| compound | symmetry | case | method | remark | result |
|---|---|---|---|---|---|
| carbon | Fd-3m, cubic | beryllium-vacancy pair (Be$_{\mathrm{C}}$–Vac$_{\mathrm{C}}$), charge +1, spin 1/2, about Cs symmetry, nucleus: C with 3 C at 1.51 to 1.53 Å and 1 Be at 1.95 Å, 2.67 Å from the atom with the most spin, mean of 2 alike | r2SCAN on HSE06 geometries | may not be the lowest state of this charge; in a test radical the isotropic part was over 25% off the all-electron value | isotropic ¹³C hyperfine coupling a 23.8 MHz; axial ¹³C hyperfine coupling b (A∥ = a + 2b) 5.21 MHz |
| platinum silicide | Pnma, orthorhombic | MnP prototype, b < a < c setting, pure shear stress on (010) along [001], other strains free to relax | DFT-r2SCAN | this method missed its lab check; in r2SCAN the structure is unstable, or nearly so, even before it's strained; earlier instabilities weren't tested | ideal shear strength (first peak of the true stress) 10.1 GPa |